DFT results

According to r²SCAN molecular dynamics, the recoil ejection of Hf from the surface of a-HfO$_{2}$, initially bare, with O swapped for 2 Cl at 0.8 nm⁻² (kick along the outward normal to the Hf atom, which has 5 Hf-O and 1 Hf-Cl bonds to the surface and lies 1.50 Å below the highest atom, 1.19 nm² cell at 0 K, one trajectory after a recoil of 18.69 eV, the departing fragment being the kicked atoms with any ligands that hung on them, less any that have broken away) (remark: a learned potential made the glass) has a local magnetic moment of the ejected fragment (atomic spheres) at 13.25 fs of 0.00 μB, a local magnetic moment of the ejected fragment (atomic spheres) at 24.26 fs of 0.00 μB, a local magnetic moment of the ejected fragment (atomic spheres) at 38.77 fs of 0.00 μB, a local magnetic moment of the ejected fragment (atomic spheres) at 52.04 fs of 0.00 μB, a local magnetic moment of the ejected fragment (atomic spheres) at 68.91 fs of 0.00 μB and a local magnetic moment of the ejected fragment (atomic spheres) at 86.86 fs of 0.00 μB.
According to r²SCAN molecular dynamics, the recoil ejection of ZrBr3 from the surface of ZrO$_{2}$($\bar{1}$11) (monoclinic), bare then modified, O ⟶ 2 Br at 6.8 nm⁻² (ZrBr$_{3}$ given 2.348 eV along the outward surface normal as one unit, bound by 3 Zr-Br bonds, Zr 2.12 Å beneath the top atom, 1.33 nm² cell, T = 0 K, one MD run, leaving fragment counted as the kicked atoms and any ligands that stayed on them, without those that detached) (remark: may be off, as the trajectory didn't conserve energy well) has a local magnetic moment of the ejected fragment (atomic spheres) at 44.04 fs of 0.00 μB, a local magnetic moment of the ejected fragment (atomic spheres) at 95.04 fs of 0.00 μB, a local magnetic moment of the ejected fragment (atomic spheres) at 149.04 fs of 0.00 μB, a local magnetic moment of the ejected fragment (atomic spheres) at 218.04 fs of 0.00 μB, a local magnetic moment of the ejected fragment (atomic spheres) at 305.03 fs of 0.00 μB and a local magnetic moment of the ejected fragment (atomic spheres) at 416.03 fs of 0.00 μB.
According to r²SCAN molecular dynamics, the recoil ejection of Zn from the surface of Cl-for-OH exchanged (3.4 nm⁻²) reconstructed amorphous InGaZnO$_{4}$ with OH (kick along the outward normal to the Zn atom, which has 3 Zn-O and 1 Zn-Cl bonds to the surface and lies 1.79 Å below the highest atom, 1.16 nm² cell at 0 K, one trajectory after a recoil of 14.59 eV, the departing fragment being the kicked atoms with any ligands that hung on them, less any that have broken away) (remark: a learned potential made the glass) has a local magnetic moment of the ejected fragment (atomic spheres) at 192.41 fs of 0.28 μB.
At the r²SCAN molecular dynamics level, the recoil ejection of AlF2 from the surface of HF-modified (7.2 nm⁻²) reconstructed a-Al$_{2}$O$_{3}$ surface with OH (11.28 eV kick of the AlF$_{2}$ group as a whole away from the surface along its normal, attached through 1 Al-O and 2 Al-F bonds, Al 1.99 Å below the topmost atom, 1.11 nm² cell at 0 K, one trajectory, fragment = kicked atoms with any co-departing ligands, minus dropped ones) (remark: may be off, as the trajectory didn't conserve energy well; a learned potential made the glass) shows a local magnetic moment of the ejected fragment (atomic spheres) at 10.3 fs of 0.00 μB, a local magnetic moment of the ejected fragment (atomic spheres) at 19.3 fs of 0.00 μB, a local magnetic moment of the ejected fragment (atomic spheres) at 31.3 fs of 0.00 μB, a local magnetic moment of the ejected fragment (atomic spheres) at 46.3 fs of 0.00 μB, a local magnetic moment of the ejected fragment (atomic spheres) at 62.8 fs of 0.00 μB and a local magnetic moment of the ejected fragment (atomic spheres) at 82.3 fs of 0.00 μB.
According to r²SCAN molecular dynamics, the recoil ejection of TiF from the surface of fluorinated anatase TiO2(001), with 4.7 terminal F per nm² (TiF given 15.42 eV along the outward surface normal as one unit, bound by 4 Ti-O bonds, Ti 1.45 Å beneath the top atom, 1.28 nm² cell, T = 0 K, one MD run, leaving fragment counted as the kicked atoms and any ligands that stayed on them, without those that detached) has a local magnetic moment of the ejected fragment (atomic spheres) at 8.05 fs of 0.00 μB, a local magnetic moment of the ejected fragment (atomic spheres) at 16.15 fs of 0.00 μB, a local magnetic moment of the ejected fragment (atomic spheres) at 26 fs of 0.00 μB, a local magnetic moment of the ejected fragment (atomic spheres) at 37.24 fs of 0.00 μB, a local magnetic moment of the ejected fragment (atomic spheres) at 53.52 fs of 0.00 μB and a local magnetic moment of the ejected fragment (atomic spheres) at 74.21 fs of 0.00 μB.